Relaxed structures from a DFT study of Zn on Al's site next to Zn on Al's site in Al2O3 (R-3c)

They can include metastable forms and reference structures, such as a clean host or a free molecule. Learned potentials proposed many of the starting structures, and made any amorphous part.

A periodic cell (Al74O114Zn2, net moment 2 μB), relaxed in HSEsol:
190
Lattice="4.73 10.9236 -4.3021 7.0951 -9.5581 -4.3021 -11.8251 -1.3654 -4.3021" pbc="T T T"
O -0.728 -1.481 -11.815
O 1.639 0.113 -11.827
O -0.917 1.366 -11.825
Al -0.002 -0.001 -10.99
Al 0 -2.733 -10.508
Al -2.367 1.365 -10.51
Al 2.366 1.366 -10.52
O -1.642 -5.348 -9.68
O -3.813 -4.093 -9.676
O 0.916 -4.1 -9.676
O -1.641 -2.84 -9.673
O 3.087 -2.843 -9.685
O -4.006 -1.255 -9.684
O 0.723 -1.253 -9.676
O 5.452 -1.253 -9.685
O -1.445 0.005 -9.668
O 3.281 0 -9.684
O -4.007 1.255 -9.679
O 0.724 1.252 -9.682
O 5.453 1.252 -9.689
O -1.635 2.839 -9.672
O 3.092 2.846 -9.695
O -3.808 4.087 -9.676
O 0.92 4.104 -9.694
O -1.642 5.349 -9.679
Al 0.018 2.738 -8.864
Al 4.733 2.732 -8.857
Al -4.73 -5.459 -8.841
Al -0.002 -5.463 -8.842
Al -2.368 -1.361 -8.842
Al 2.365 -1.368 -8.849
Al 7.092 -1.364 -8.841
Al -4.73 2.725 -8.839
Al -2.363 6.825 -8.839
Al -4.732 -8.191 -8.359
Al -2.364 -4.096 -8.365
Al 2.363 -4.1 -8.367
Al -4.736 -0.004 -8.368
Al 0.004 -0.002 -8.36
Al 4.733 -0.002 -8.374
Al -2.368 4.098 -8.368
Al 2.373 4.108 -8.376
Al 9.456 -0.001 -8.35
Al -4.749 8.185 -8.343
O 4.021 1.484 -7.556
O 1.446 2.749 -7.569
O 4.021 3.996 -7.555
O -0.922 -9.564 -7.539
O -3.089 -8.306 -7.531
O -5.453 -6.715 -7.522
O -0.726 -6.718 -7.535
O -3.282 -5.458 -7.531
O 1.446 -5.465 -7.531
O -5.454 -4.212 -7.528
O -0.724 -4.21 -7.528
O 4.001 -4.207 -7.529
O -3.084 -2.622 -7.525
O 1.644 -2.623 -7.542
O 6.371 -2.617 -7.531
O -5.627 -1.385 -7.536
O -0.913 -1.361 -7.514
O 3.818 -1.376 -7.546
O 8.537 -1.362 -7.521
O -3.097 -0.113 -7.545
O 1.641 -0.106 -7.526
O 6.369 -0.112 -7.531
O -5.445 1.482 -7.528
O -0.713 1.479 -7.504
O 8.736 1.478 -7.518
O -3.278 2.735 -7.527
O 6.184 2.73 -7.533
O -5.455 3.983 -7.527
O -0.725 4.007 -7.54
O 8.737 3.984 -7.522
O -7.818 5.568 -7.521
O -3.089 5.574 -7.528
O 1.641 5.58 -7.533
O -5.651 6.819 -7.513
O -0.923 6.836 -7.532
O -3.097 8.084 -7.535
Al -7.091 -6.828 -6.693
Al -2.366 -6.825 -6.7
Al 2.365 -6.828 -6.693
Al -4.728 -2.738 -6.694
Al 0.007 -2.741 -6.691
Al 4.735 -2.735 -6.694
Al 9.459 -2.724 -6.69
Al -7.081 1.375 -6.685
Al -2.385 1.363 -6.687
Al 2.4 1.386 -6.715
Al 7.095 1.363 -6.692
Al -4.73 5.458 -6.689
Al 0.001 5.491 -6.695
Al 4.727 5.46 -6.694
Al -2.364 9.558 -6.698
Al -0.031 2.809 -6.259
Al 2.364 -9.556 -6.213
Al -4.731 -5.459 -6.216
Al 0 -5.469 -6.215
Al 4.724 -5.458 -6.211
Al -7.076 -1.363 -6.219
Al -2.38 -1.375 -6.22
Al 2.389 -1.378 -6.229
Al 7.094 -1.365 -6.212
Al -9.468 2.74 -6.214
Al -4.733 2.738 -6.211
Al 4.747 2.739 -6.233
Al -2.37 6.828 -6.212
Al 2.367 6.828 -6.211
Al 7.093 6.798 -6.21
O 0.928 1.443 -5.478
O 3.085 2.688 -5.47
O 3.09 -8.081 -5.374
O 0.922 -6.831 -5.384
O 5.64 -6.817 -5.359
O -1.643 -5.569 -5.384
O 3.088 -5.576 -5.375
O 7.815 -5.57 -5.363
O -8.736 -4.007 -5.365
O -4.006 -3.983 -5.378
O 0.724 -4.008 -5.372
O 5.458 -3.986 -5.376
O -6.184 -2.735 -5.379
O -1.442 -2.722 -5.369
O 3.295 -2.745 -5.382
O 0.791 -1.571 -5.377
O -8.748 -1.479 -5.401
O -4.017 -1.482 -5.378
O 5.456 -1.481 -5.379
O -6.364 0.112 -5.361
O -1.757 0.124 -5.4
O 3.125 0.095 -5.444
O -8.549 1.361 -5.391
O -3.834 1.384 -5.369
O 5.65 1.368 -5.386
O -6.377 2.621 -5.38
O -1.638 2.629 -5.376
O -4.007 4.212 -5.378
O 0.717 4.232 -5.39
O 5.457 4.209 -5.379
O -1.451 5.467 -5.379
O 3.283 5.467 -5.379
O 0.72 6.724 -5.382
O 5.453 6.709 -5.372
O 3.073 8.293 -5.35
O 0.91 9.558 -5.372
Zn -0.035 -0.024 -4.608
Al 2.36 4.101 -4.555
Al 4.726 -8.191 -4.531
Al -2.363 -4.091 -4.54
Al 2.367 -4.101 -4.542
Al -9.466 0.002 -4.545
Al -4.725 0.003 -4.537
Al 4.726 0.001 -4.55
Al -2.368 4.1 -4.536
Al 4.721 8.181 -4.529
Al 2.367 -6.83 -4.064
Al -4.731 -2.725 -4.066
Al 4.731 -2.735 -4.068
Al -7.093 1.361 -4.064
Al -2.362 1.364 -4.053
Al -0.003 5.466 -4.061
Al 4.727 5.456 -4.063
Al 0.004 -2.736 -4.049
Zn 2.399 1.389 -3.995
O 1.644 -5.359 -3.221
O -0.92 -4.102 -3.225
O 3.815 -4.102 -3.224
O 1.647 -2.867 -3.213
O -3.093 -2.843 -3.224
O -5.455 -1.255 -3.226
O 4.002 -1.264 -3.227
O -3.286 -0.003 -3.217
O 4.121 1.241 -3.203
O -5.456 1.254 -3.221
O -0.762 1.27 -3.159
O -3.092 2.846 -3.224
O 1.573 2.936 -3.226
O -0.931 4.11 -3.221
O 3.806 4.087 -3.234
O 1.64 5.373 -3.231
O -0.721 -1.322 -3.133
O 1.436 -0.078 -3.125
Al -2.383 -1.374 -2.37
Al -0.026 2.742 -2.374
Al 2.395 -1.444 -2.344
Al -0.036 -0.021 -1.888
O 0.723 1.471 -1.078
O 0.918 -1.384 -1.035
O -1.658 -0.119 -1.047

A periodic cell (Al74O114Zn2, charge -1, net moment 1 μB), relaxed in HSEsol:
190
Lattice="4.73 10.9236 -4.3021 7.0951 -9.5581 -4.3021 -11.8251 -1.3654 -4.3021" pbc="T T T"
O -0.726 -1.477 -11.826
O 1.639 0.109 -11.832
O -0.923 1.364 -11.829
Al -0.001 -0.001 -10.991
Al 0 -2.73 -10.511
Al -2.364 1.367 -10.513
Al 2.37 1.363 -10.52
O -1.592 -5.246 -9.652
O -3.813 -4.101 -9.683
O 0.926 -4.09 -9.674
O -1.641 -2.813 -9.682
O 3.089 -2.841 -9.682
O -4 -1.253 -9.684
O 0.725 -1.252 -9.68
O 5.453 -1.255 -9.682
O -1.445 0.005 -9.68
O 3.282 -0.003 -9.681
O -3.998 1.252 -9.678
O 0.725 1.255 -9.689
O 5.455 1.251 -9.679
O -1.643 2.844 -9.679
O 3.089 2.845 -9.691
O -3.811 4.097 -9.679
O 0.917 4.095 -9.687
O -1.645 5.353 -9.674
Al -4.751 -5.451 -8.836
Al 0.017 -5.46 -8.837
Al -2.362 -1.356 -8.841
Al 2.366 -1.361 -8.842
Al 7.091 -1.366 -8.842
Al -4.726 2.726 -8.844
Al 0.004 2.73 -8.846
Al 4.726 2.729 -8.846
Al -2.366 6.829 -8.843
Al -4.746 -8.188 -8.351
Al -2.353 -4.087 -8.361
Al 2.363 -4.089 -8.366
Al -4.731 -0.006 -8.36
Al 0.008 0.006 -8.36
Al 4.724 0.004 -8.359
Al 9.46 -0.004 -8.362
Al -2.364 4.099 -8.364
Al 2.366 4.09 -8.368
Al -4.735 8.186 -8.364
O 4.02 4 -7.561
O -0.914 -9.573 -7.512
O -3.088 -8.305 -7.539
O -5.472 -6.716 -7.503
O -0.723 -6.718 -7.542
O -3.284 -5.464 -7.538
O 1.45 -5.46 -7.529
O -5.457 -4.212 -7.527
O -0.714 -4.199 -7.51
O 3.994 -4.204 -7.527
O -3.078 -2.621 -7.526
O 1.639 -2.617 -7.529
O 6.367 -2.62 -7.533
O -5.606 -1.395 -7.536
O -0.913 -1.358 -7.525
O 3.817 -1.38 -7.549
O 8.541 -1.365 -7.527
O -3.085 -0.112 -7.527
O 1.644 -0.108 -7.533
O 6.37 -0.114 -7.529
O -5.429 1.482 -7.527
O -0.737 1.483 -7.547
O 4.008 1.485 -7.543
O 8.734 1.475 -7.528
O -3.275 2.735 -7.528
O 1.44 2.73 -7.546
O 6.182 2.729 -7.535
O -5.446 3.988 -7.533
O -0.726 3.991 -7.536
O 8.728 3.982 -7.523
O -7.812 5.574 -7.532
O -3.09 5.574 -7.527
O 1.643 5.574 -7.539
O -5.646 6.825 -7.52
O -0.919 6.825 -7.532
O -3.09 8.077 -7.529
Al -7.105 -6.827 -6.686
Al -2.363 -6.828 -6.701
Al 2.358 -6.831 -6.692
Al -4.717 -2.739 -6.692
Al 0.003 -2.724 -6.684
Al 4.728 -2.727 -6.692
Al 9.466 -2.737 -6.692
Al -7.09 1.378 -6.702
Al -2.362 1.367 -6.692
Al 7.092 1.365 -6.688
Al -4.73 5.461 -6.69
Al 0.004 5.463 -6.698
Al 4.729 5.464 -6.702
Al -2.362 9.552 -6.687
Al 2.37 1.375 -6.639
Al 2.36 -9.559 -6.212
Al -4.735 -5.469 -6.213
Al -0.002 -5.457 -6.214
Al 4.71 -5.454 -6.212
Al -7.071 -1.355 -6.213
Al -2.358 -1.362 -6.21
Al 2.367 -1.362 -6.221
Al 7.098 -1.368 -6.213
Al -4.727 2.728 -6.218
Al -0.004 2.743 -6.225
Al 4.732 2.739 -6.223
Al -2.367 6.827 -6.215
Al 2.364 6.828 -6.218
Al 7.092 6.823 -6.215
Zn -9.468 2.748 -6.102
O 3.092 2.683 -5.458
O 3.079 -8.084 -5.374
O 0.915 -6.828 -5.385
O 5.596 -6.843 -5.375
O -1.644 -5.573 -5.388
O 3.078 -5.573 -5.377
O -8.737 -3.995 -5.374
O -4.004 -3.991 -5.381
O 0.724 -3.984 -5.374
O 5.433 -3.978 -5.373
O -6.171 -2.735 -5.375
O -1.448 -2.731 -5.378
O 3.275 -2.733 -5.379
O -8.735 -1.495 -5.38
O -3.992 -1.486 -5.369
O 0.722 -1.479 -5.377
O 5.458 -1.48 -5.379
O -6.322 0.097 -5.356
O -1.642 0.114 -5.374
O 3.139 0.078 -5.446
O -8.475 1.262 -5.367
O -3.806 1.367 -5.375
O 0.861 1.362 -5.43
O 5.66 1.371 -5.385
O -6.367 2.622 -5.384
O -1.647 2.628 -5.382
O -4.009 4.209 -5.378
O 0.719 4.222 -5.395
O 5.48 4.217 -5.407
O -1.456 5.463 -5.38
O 3.295 5.478 -5.4
O 0.713 6.727 -5.397
O 5.458 6.718 -5.378
O 3.083 8.301 -5.372
O 0.914 9.559 -5.375
O 7.677 -5.585 -5.342
Al 4.714 -8.203 -4.536
Al -2.362 -4.098 -4.545
Al 2.36 -4.093 -4.539
Al -9.462 -0.017 -4.547
Al -4.712 -0.005 -4.535
Al 0.013 0.011 -4.535
Al 4.725 0.01 -4.544
Al -2.373 4.097 -4.54
Al 2.39 4.107 -4.547
Al 4.725 8.184 -4.533
Al 2.36 -6.827 -4.063
Al -4.73 -2.733 -4.064
Al -0.004 -2.721 -4.059
Al 4.721 -2.723 -4.064
Al -7.089 1.34 -4.071
Al -2.363 1.368 -4.065
Al -0.012 5.458 -4.079
Al 4.741 5.457 -4.077
Zn 2.388 1.342 -3.956
O 1.537 2.939 -3.252
O 3.864 4.068 -3.312
O 1.638 5.407 -3.306
O 1.643 -5.349 -3.232
O -0.918 -4.092 -3.234
O 3.81 -4.096 -3.225
O 1.637 -2.854 -3.221
O -3.094 -2.848 -3.227
O -5.447 -1.262 -3.216
O -0.761 -1.267 -3.227
O 4.004 -1.257 -3.226
O 1.367 -0.1 -3.188
O -3.284 0.003 -3.222
O 4.15 1.233 -3.199
O -5.453 1.252 -3.22
O -0.732 1.261 -3.22
O -3.101 2.843 -3.23
O -0.948 4.107 -3.226
Al -2.377 -1.37 -2.387
Al 2.365 -1.379 -2.383
Al -0.062 2.745 -2.35
Al -0.006 -0.019 -1.907
O -1.647 -0.117 -1.069
O 0.715 1.477 -1.08
O 0.909 -1.382 -1.049
